Calculated properties

Q: What does DFT (r2SCAN) give for NbMoRu6 in P4/mmm, #123 (+3% equibiaxial strain in (001))?
A: The lattice constant a is 3.969 Å, the lattice constant c is 7.458 Å, the density is 11.24 g/cm³, the mean distance to the nearest neighbour is 2.707 Å, the shortest distance from Ru to its first shell of neighbours is 2.691 Å and the longest distance from Ru to its first shell of neighbours is 2.806 Å.

Task: estimate the DFT-PBEsol result for NaCrO2 in C2/m, #12.
Answer: hole mass (harmonic mean over directions) 2.316 m_e and largest spin moment on one atom 2.682 μB

Q: What does DFT (LDA) give for Rb2SrSnIBr5 in Pmmm, #47 (at 1 GPa)?
A: The volume is 38 Å³ per atom.

Task: estimate the DFT (r2SCAN) result for Ba2SbVO6 in P4/mmm, #123.
Answer: density of states within about 0.2 eV of the Fermi level 0.253 states/eV per atom, spin polarisation near the Fermi level 81.45 % and largest spin moment on one atom 1.261 μB

Task: estimate the PBE+D3(BJ) result for MoReS4 in P-6m2, #187 (at 2 GPa).
Answer: volume 16 Å³ per atom

Q: What does hybrid DFT (HSE06) give for In3B2N5 in R3m, #160?
A: The theoretical smallest direct gap is 1.381 eV.

Q: What does SevenNet-l3i5 (machine-learned potential) give for HgZnO2 in P3m1?
A: The bulk modulus is 96 GPa.

Task: estimate the optB88-vdW result for MoReS3Se in Pmm2, #25 ([010] axis strained uniaxially by -0.8%).
Answer: density of states within about 0.4 eV of the Fermi level 0.446 states/eV per atom

Task: estimate the PET-OMat-S (machine-learned potential) result for Ti3Co3GeSi2 in P-62m, #189.
Answer: volume 13 Å³ per atom

As measured, Mn3Ga (I4/mmm) has a saturation moment per atom of 0.1 μB (D0_22).
Q: What does revTPSS give for D022 Mn3Ga in I4/mmm?
A: The magnetic moment is 0.4 μB per atom.

Q: What does DFT-PBEsol give for Na2Be3S4 in P-6m2 (+1.2% biaxial strain in the (0001) plane)?
A: The electron effective mass is 0.57 electron masses.

Task: estimate the SevenNet-0 (machine-learned potential) result for Li4NiF7 in F-43m, #216.
Answer: longitudinal speed of sound in a polycrystal 4.988 km/s, transverse speed of sound in a polycrystal 2.152 km/s and elastic Debye temperature 311.1 K